| Compound | Symmetry | System | Theory | Remark | Result |
|---|---|---|---|---|---|
| Hf2Ir2Co2InGa | P-4m2 | Tl substituting for In, 1 in 4 | PBEsol+DMFT | - | maximum PM-phase persistent d-shell moment 0.817 μ_B; highest instantaneous on-site magnetic moment of the d electrons 1.552 μ_B |
| AgIn2MnSe4 | I-42m | V_In^{0}, 32-atom cell | PBEsol+DMFT | - | maximum PM-phase persistent d-shell moment 4.527 μ_B; highest instantaneous on-site magnetic moment of the d electrons 4.569 μ_B |
| CoHfSi | P4/nmm | (100)-oriented surface, 5.5 Å film | PBEsol+DMFT | - | maximum PM-phase persistent d-shell moment 0.332 μ_B; highest instantaneous on-site magnetic moment of the d electrons 1.421 μ_B; effective mass enhancement 1.300 |
| N2TiZr | I41/amd | (001)-oriented surface, 4.4 Å film | PBEsol+DMFT | - | maximum PM-phase persistent d-shell moment 0.119 μ_B; highest instantaneous on-site magnetic moment of the d electrons 1.454 μ_B; effective mass enhancement 1.133 |
| AuMn2N | R-3m | (11-20)-oriented surface, 7.2 Å film | PBEsol+DMFT | - | maximum PM-phase persistent d-shell moment 3.628 μ_B; highest instantaneous on-site magnetic moment of the d electrons 3.797 μ_B |
| Mn2O7Sb2 | Fd-3m | S_O (4-fold site), 1 in 28 | PBEsol+DMFT | not the ground state | maximum PM-phase persistent d-shell moment 4.896 μ_B; highest instantaneous on-site magnetic moment of the d electrons 4.906 μ_B |
| CrPd5P | P4/mmm | neutral P vacancy, 28-atom cell | PBEsol+DMFT | - | maximum PM-phase persistent d-shell moment 4.267 μ_B; highest instantaneous on-site magnetic moment of the d electrons 4.368 μ_B |
| Cl4Cs2I2Nb | I4/mmm | (100)-oriented surface, 7.7 Å film | PBEsol+DMFT | - | maximum PM-phase persistent d-shell moment 0.951 μ_B; highest instantaneous on-site magnetic moment of the d electrons 1.636 μ_B |
| MoIr3O8 | R-3 | neutral O vacancy (next to 3 Ir), 24-atom cell | PBEsol+DMFT | - | maximum PM-phase persistent d-shell moment 0.453 μ_B; highest instantaneous on-site magnetic moment of the d electrons 1.734 μ_B |
| CrS4Se2W2 | P3m1 | - | PBEsol+DMFT | - | maximum PM-phase persistent d-shell moment 0.065 μ_B; highest instantaneous on-site magnetic moment of the d electrons 2.018 μ_B |
| NiO4W | P21/c | - | PBEsol+DMFT | - | maximum PM-phase persistent d-shell moment 1.829 μ_B; highest instantaneous on-site magnetic moment of the d electrons 1.881 μ_B |
| LiFeAl2O6 | C2/m | Mn substituting for Fe, 1 in 5 | PBEsol+DMFT | not the ground state | maximum PM-phase persistent d-shell moment 2.925 μ_B; highest instantaneous on-site magnetic moment of the d electrons 3.179 μ_B |
| As2Cr | Cmc21 | (010)-oriented surface, 5.7 Å film | PBEsol+DMFT | - | maximum PM-phase persistent d-shell moment 2.911 μ_B; highest instantaneous on-site magnetic moment of the d electrons 3.308 μ_B |
| Y2MnNi3Ga4 | P-4m2 | neutral Ga vacancy (site 2 of 3), 30-atom cell | PBEsol+DMFT | - | maximum PM-phase persistent d-shell moment 3.410 μ_B; highest instantaneous on-site magnetic moment of the d electrons 3.595 μ_B |
| Br4Cl2NiRb2 | I4/mmm | (101)-oriented surface, 5.8 Å film | PBEsol+DMFT | - | maximum PM-phase persistent d-shell moment 0.000 μ_B; highest instantaneous on-site magnetic moment of the d electrons 1.137 μ_B |
| Hf2NiPdSi2 | R3m | - | PBEsol+DMFT | - | maximum PM-phase persistent d-shell moment 0.000 μ_B; highest instantaneous on-site magnetic moment of the d electrons 1.022 μ_B |
| NbO4Ru | I41md | - | PBEsol+DMFT | - | maximum PM-phase persistent d-shell moment 0.711 μ_B; highest instantaneous on-site magnetic moment of the d electrons 1.455 μ_B |
| FeZn6 | Fm-3m | Mn substituting for Fe, 1 in 4 | PBEsol+DMFT | - | maximum PM-phase persistent d-shell moment 0.917 μ_B; highest instantaneous on-site magnetic moment of the d electrons 2.170 μ_B |
| NiS2 | - | Pt_Ni in a sheet, 1 in 8 | PBEsol+DMFT | - | maximum PM-phase persistent d-shell moment 0.027 μ_B; highest instantaneous on-site magnetic moment of the d electrons 0.954 μ_B |
| MnNi4Si6 | I-42m | - | PBEsol+DMFT | - | maximum PM-phase persistent d-shell moment 3.498 μ_B; highest instantaneous on-site magnetic moment of the d electrons 3.650 μ_B |
| Sr2Cu3O5 | Cmmm | Br substituting for O (site 1 of 3), 20% Br | PBEsol+DMFT | - | maximum PM-phase persistent d-shell moment 0.287 μ_B; highest instantaneous on-site magnetic moment of the d electrons 0.896 μ_B |
| Co3Zn | R-3m | (10-10)-oriented surface, 4.3 Å film | PBEsol+DMFT | - | maximum PM-phase persistent d-shell moment 1.414 μ_B; highest instantaneous on-site magnetic moment of the d electrons 1.778 μ_B; effective mass enhancement 3.050 |
| Fe2Ir5Ni2 | C2/m | (100)-oriented surface, 10.5 Å film | PBEsol+DMFT | not the ground state | maximum PM-phase persistent d-shell moment 2.641 μ_B; highest instantaneous on-site magnetic moment of the d electrons 2.851 μ_B |
| IrMnMoSi | F-43m | - | PBEsol+DMFT | - | maximum PM-phase persistent d-shell moment 2.702 μ_B; highest instantaneous on-site magnetic moment of the d electrons 3.037 μ_B |